DFT results

Q: What does r2SCANh give for Hf2SiGeTe8 (space group Cm, No. 8) (remark: doubtful: it includes the strain energy of another functional's geometry)?
A: The formation energy referenced to the Cmc21 phases of HfGeTe4 and HfSiTe4 is 0.438 meV atom⁻¹.